According to ωB97M-V//r2SCAN+rVV10, the reaction O-H* + SiPh(OMe)3 → O-SiPh(OMe)2* + MeOH (SiPh(OMe)3 = trimethoxy(phenyl)silane) on a-SiO2 with an OH site density of 4.1 sites/nm² (lateral cell area: 1.45 nm²) (remark: r2SCAN+rVV10 missed its lab check on barriers; one patch of a glass that a learned potential made; the slab has a lower form) has an activation barrier from the adsorbed state of 1.41 eV and a TS energy relative to separated reactants of -0.11 eV. At the rev-vdW-DF2//r2SCAN+rVV10 level, the etch step H2O2(g) → H2O (near the surface, with no covalent bond to it) + O (on its neighbour Si and a further Si), with the surface's Si-Si parted (the first reaction of H2O2 near the Si-Si back bond of (*Si)2(*SiH)SiH) on H-terminated Si(100)-(2×1), one H per dimer atom (lateral cell area of 1.18 nm²) (remark: r2SCAN+rVV10 missed its lab check on barriers; another bond may react more easily) shows an activation energy from the adsorbed state of 0.57 eV, a TS energy relative to separated reactants of 0.30 eV, an activation energy of the reverse reaction of 4.97 eV and an overall activation energy, taken as the largest climb from any state to a later one of 0.57 eV.